Simulation summary

The Hg_Sn defect in cassiterite (SnO₂) (charge +1, spin 1/2, about C2h symmetry, nucleus: O with 1 Hg at 2.04 Å and 2 Sn at 2.11 Å, 3.01 Å from the atom with the most spin, mean of 2 alike) was studied in r2SCAN on HSE06 geometries (remark: in a test radical the isotropic part was over 25% off the all-electron value), where its ¹⁷O Fermi contact term equals -11.1 MHz and its electron–nuclear dipolar coupling constant T for ¹⁷O (A∥ = A_iso + 2T) equals -5.65 MHz.
MoI₄/NH₃/H₂ thermal ALD of Mo₂N on Mo/N-terminated β-Mo₂N(001) (doses: 10 Pa for 2 s then 100 Pa for 10 s then 100 Pa for 10 s, with 5 s purges) was studied in a mean-field microkinetic model on optB88-vdW//rev-vdW-DF2 (worse than guessing on published processes) (remark: this model missed its lab check; the model lacks some of a nitride's states, so a lack of growth may be false; growth from the precursor alone may be false; saturation is unsure, as dense layers rebuild the surface; self-limited growth, off the film's composition), where its net Mo gain per ALD cycle at a substrate temperature of 300 °C equals 3.6 atoms/nm² and its net N gain per ALD cycle at a substrate temperature of 300 °C equals 3.6 atoms/nm².
The Wᵢ defect in luzonite Ga₀.₇₅Al₀.₂₅As in P4̄3m (atomically ordered alloy) was studied in HSE06 (remark: a lower state may be missing; this method missed its lab check on levels), where its 0–0 transition energy for hole capture starting from charge state 0 equals 0.95 eV, its d_FC (hole capture, initial charge state 0) equals 0.14 eV, its average vibrational quantum for hole capture by a center of charge 0 equals 28 meV, its lower-bound estimate of the Huang–Rhys parameter S for hole trapping in charge state 0 equals 5.2, its classical hole capture barrier from the configuration coordinate diagram (initial charge 0) equals 1.14 eV and its emission peak energy for radiative hole capture in charge state 0 equals 0.81 eV.
Within r2SCAN, an O atom (bonded to 1 Ga and 3 Zn; 3.36 Å from the defect) at an O vacancy holding one H (charge -1; as H on metal; the missing O was bonded to 1 Ga and 3 Zn; nearest metals Zn at 1.7 Å, Ga at 1.9 Å, Zn at 1.9 Å, Zn at 2.0 Å and Zn at 3.5 Å) in amorphous Ga-Zn oxide (Ga:Zn = 1:2) (remark: not checked against measurements; a learned potential made the glass; it may ionize in a larger cell; metals trap two of the electrons, and in HSE06 such forms are almost never as stable as charge +1; without the cell's charged background, about 0.2 eV higher per unit of positive charge; with the core hole its sign may differ) is found to have an initial-state O 1s binding energy relative to the average for oxygen in the defect-free film of -0.57 eV and an O 1s binding energy shift without final-state effects, relative to the same atom in the absence of the defect of -0.26 eV.
Within r2SCAN+rVV10, a wurtzite AlN(0001) capacitor with Ru(0001) electrodes under short-circuit boundary conditions (8 cation planes thick, hcp Ru strained to fit the film, abrupt single-domain model, with 1/3 N added for each outermost cation at its top interface, polarized away from the top interface, at the interface that the polarization points away from) (remark: not checked against measurements) is found to have a vertical distance between the outermost film cations and the electrode's surface plane of 2.92 Å, a rumpling of the electrode's first atomic plane of 0.07 Å, an electrode Bader charge (half nearest the interface) of 3.99 e/nm², a mean Bader charge on the outermost nitrogen atoms of the film of -1.62 e and a maximum N–cation rumpling at the film's termination (positive for N outward) of 1.80 Å.
Within PBEsol, the band of the bend of CH bonded to two C and Hf (mixed with the C-C stretch of CH bonded to two C and Hf; the 4th highest in wavenumber of 6 such; 2 modes per cell) at the reacting site before the step O-H* + (O)2Hf(C5H5)(NMe2)* → (O)3Hf(C5H5)* + HNMe2 (earlier: HfCp(NMe2)3 binds at O-H and loses NMe2 as HNMe2, then the grafted group loses NMe2 as HNMe2 to another O-H) on amorphous SiO2 with 4.1 OH per nm² (1.5 nm² cell) (remark: not checked against measurements; one small patch, and a learned potential made the glass; rough, from few k-points) is found to have a per-cell infrared absorption intensity summed over x and y in the surface plane of 46 km/mol.
A free-standing wire, 0.48 nm across and running along [100], of Ni in Fm3̄m (6 atoms/cell) was studied in PBEsol, where its average change in bond distances from the unrelaxed bulk cut to the optimized geometry equals -4.0 % and its maximum wire width measured from nucleus to nucleus equals 3.5 Å.
Within RPBE, Ag in Fm3̄m (sheared along [001] on (110), cell otherwise free to relax) (remark: past the first instability in r2SCAN) is found to have a true stress in shear at 17.5% strain of 5.07 GPa, a true stress in shear at 21% strain of 5.53 GPa, a true stress in shear at 24.5% strain of 5.65 GPa and a true stress in shear at 28% strain of 5.47 GPa.
Within RPBE + harmonic transition-state theory on rescaled rev-vdW-DF2 geometries and vibrations, outward migration of O at the tetragonal MoSi₂(110) surface with mixed Mo/Si termination (1.9 O atoms/nm², from the most stable subsurface site within 2.15 Å of the surface to the most stable surface site) (remark: not checked against measurements; a host atom moved far off its site; almost no barrier, so only a formal rate) is found to have a log₁₀[k(200 °C)/s⁻¹] of 13.0, a log₁₀[k(300 °C)/s⁻¹] of 13.1 and a log₁₀[k(400 °C)/s⁻¹] of 13.1.
An O atom (neighbours Ga at 1.90 Å (which has 4 O), Zn at 2.00 Å (4 O), Zn at 2.03 Å (4 O), Zn at 2.12 Å (4 O)) in amorphous ternary oxide containing gallium and zinc in a mole ratio of 1 to 5 (defect-free, melt-quenched sample 5, broadened by 1 eV, energy scale aligned to the experimental peak of ZnO) was studied in r2SCAN with half a core hole (remark: not checked against measurements; a learned potential made the glass), where its O K-edge XAS peak cross-section (1st of 2 peaks) equals 1.34 Mb and its O K-edge XAS peak cross-section (peak 2 of 2) equals 0.61 Mb.
A vacant O lattice site in beta-Ga₂O₃ (threefold-coordinated O site (two tetrahedral Ga neighbors), +2 charge state) was studied in HSE06 (partly with r2SCAN force constants) + T-matrix (remark: not checked against measurements; the defect's scattering is probably a little low; a charged defect's resonance can depend on the cell's size; a lower structure may have been missed; this charge state may not be the stable one), where its lowest resonance frequency of phonon scattering from scattering phase shifts, sharp and broad resonances alike equals 1.8 THz.
substitutional nitrogen on the oxygen site in the vicinity of the polar-face 4H-SiC/SiO₂ interface (0.9 Å into a-SiO₂ from interface 1, SiO₂/4H-SiC(0001) (Si face), 2 Si neighbors) was studied in HISS (remark: one site in one model; one charge is only metastable; its rebonding leaves an atom further out short of a bond; not converged with the cell's size; the same calculation in HSE06 missed its lab check), where its E(+2/+1) − E_V in terms of the 4H-SiC valence band edge equals -0.15 eV.
Within BEEF-vdW on rev-vdW-DF2 geometries, an ordered monolayer of the thiol C2H6S (R-SH → RS* + H*, R = ethyl, H* on a surface anion) on bare rutile TiO2(110) (3.49 molecules per nm², 2 per cell) (remark: this kind of calculation missed its lab check; sensitive to the slab's thickness; such changes were mostly too negative; protons moved, so the layer isn't quite the equation's product) is found to have a change in work function after coating, taken as the vacuum-level step with band bending neglected of -1.23 eV.
Within a mean-field microkinetic model on optB88-vdW//rev-vdW-DF2 (worse than guessing on published processes), thermally activated (plasma-free) ALD of Mo₃Si on Mo₃Si(110) with Si termination, half-cycles in the order MoOCl₄, SiH₃Cl (doses: 10 Pa for 2 s then 100 Pa for 10 s, with 5 s purges) (remark: this model missed its lab check; some by-products' volatility is assumed; saturation is unsure, as dense layers rebuild the surface; self-limited growth, off the film's composition; the amount may depend on the film's assumed reach; not yet steady) is found to have a net Mo gain per ALD cycle at a substrate temperature of 400 °C of 2.8 atoms/nm² and a net Si gain per ALD cycle at a substrate temperature of 400 °C of 5.6 atoms/nm².
Within HSE06-D3(BJ)//r2SCAN+rVV10, the etch step *Al + *OH + HCl(g) + H2O(g) → *Al-Cl + H2O(g) + H2O(g) (HCl turning OH into H2O, with H2O as the proton's relay) on hydroxylated α-Al₂O₃(11̄02) (4.1 nm⁻² terminal OH, 4.1 nm⁻² bridging OH) (simulation cell of 1.22 nm²) (remark: not checked against measurements; a better way to the gas may need less; the path is probably at a poor site) is found to have a total desorption energy of the two gaseous products of 2.15 eV.
A nearest-neighbor P_Si–Ti_Hf pair in hafnon (HfSiO₄) (charge 0, C2v symmetry, local vibrational mode: the highest of 2) was studied in r2SCAN (remark: its lab check passed, but had no case like this; may lie within the host's longitudinal optical band), where its harmonic frequency equals 1137 cm^-1.
An O atom (bonded to 2 Ga and 1 Zn; 3.32 Å from the defect) at interstitial H (charge +1; as a hydroxyl; nearest metals Zn at 2.4 Å, In at 2.5 Å, Zn at 2.5 Å, Ga at 2.6 Å and Zn at 2.7 Å) in a-InGaZnO (In:Ga:Zn = 3:2:1) was studied in HSE06 on r2SCAN geometries (remark: such values missed their lab check; a learned potential made the glass), where its ¹⁷O C_Q equals 6.03 MHz.
Within LAK on r2SCAN geometries, an O atom (bonded to 1 In and 2 Ga; 2.98 Å from the defect) at an O vacancy holding one H (charge +1; as H on metal; the missing O was bonded to 1 In and 2 Ga; nearest metals Ga at 1.7 Å, Ga at 2.2 Å, In at 2.3 Å, In at 3.0 Å and Zn at 3.4 Å) in amorphous In-Ga-Zn oxide (In:Ga:Zn = 2:1:1) (remark: such values missed their lab check; a learned potential made the glass) is found to have a ¹⁷O C_Q of -4.39 MHz.
cadmium-doped wurtzite ZnS (33.3% of cation sites) (zero pressure, single Zn₃₂Cd₁₆S₄₈ SQS realization, uniform (no nucleation or domain walls) switching through the layered hexagonal structure) was studied in r2SCAN+rVV10, where its saddle-point volume per cation site equals 41.86 Å^3, its axial ratio c/a of the saddle-point configuration equals 1.421 and its calculated bandgap energy (at the transition state) equals 1.85 eV.
gaseous Mg(EtCp)F (name: (ethylcyclopentadienyl)fluoromagnesium) was studied in ωB97M-V//ωB97X-D3(BJ), where its C 2p character of the vertically ionized orbital equals 94 % and its rms radius of the hole orbital for vertical ionization equals 1.8 Å.
Within ωB97M-V//r2SCAN+rVV10, SiMe3Cl adsorbed on bare diamond(100), with symmetric dimers (2×1) (coverage 0.99 per nm², reacted: split into SiC2H6Cl (on C) and CH3 (on C), 1 Si-C bond opened) (remark: the same calculation in r2SCAN+rVV10 missed its lab check; other products may be lower) is found to have an energy change on reactive adsorption of the gas-phase molecule (negative if exothermic) of -3.49 eV.
Within HSE06, a nearest-neighbor F_N–P_N pair in wurtzite GaN in P6₃mc (charge +1, spin 1/2, about C1 symmetry, nucleus: Ga with 4 N at 1.93 to 1.95 Å, 5.17 Å from the atom with the most spin) (remark: this charge is never the stable one; the isotropic part lacks core polarization) is found to have a ⁶⁹Ga principal hyperfine coupling constant (smallest in magnitude) of 42.4 MHz, a ⁶⁹Ga A-tensor eigenvalue of intermediate magnitude of 42.8 MHz and a largest-magnitude principal value of the ⁶⁹Ga hyperfine tensor of 51.5 MHz.
Within PBEsol on HSE06 geometries, C on O's site with added H (charge +5; 2.7 Å into the amorphous InGaZnO4 from the interface; nearest its centre are C at 1.9 Å, H at 1.9 Å and O at 2.0 Å) in a stack of a-Al₂O₃ on a-InGaZnO₄ (remark: atoms' shifts narrowly missed their lab check; one small model of the interface; includes a wider rearrangement of the stack; atoms move off their sites) is found to have an initial-state contribution to the defect-induced O 1s binding-energy shift of an atom 2.0 Å from the defect's center of 2.20 eV, a defect-induced chemical shift of the oxygen 1s binding energy (initial state, one atom, lower-valued of 2 environments at 2.3 Å from the defect centre) of 0.82 eV, an initial-state O 1s core-electron binding energy shift (ΔCEBE) induced by the defect on one atom lying 2.3 Å from its centre, the higher in value of 2 classes at that radius of 3.30 eV, an initial-state contribution to the defect-induced O 1s binding-energy shift of an atom 2.5 Å from the defect's center of 1.41 eV, an initial-state contribution to the defect-induced Ga 2p binding-energy shift of an atom 3.0 Å from the defect's center of 0.70 eV and an initial-state contribution to the defect-induced Zn 2p binding-energy shift of an atom 3.0 Å from the defect's center of 1.14 eV.
C on B's site next to a vacancy of B in BN in F-43m (charge -1, spin 1/2, about Cs symmetry, nucleus: C with 4 N at 1.40 to 1.55 Å, part of the defect, 4.05 Å from the atom with the most spin) was studied in r2SCAN on HSE06 geometries (remark: in a test radical the isotropic part was over 25% off the all-electron value), where its isotropic ¹³C hyperfine coupling constant equals 0.64 MHz and its anisotropic ¹³C HFC A_aniso (A∥ = A_iso + 2A_aniso) equals 0.39 MHz.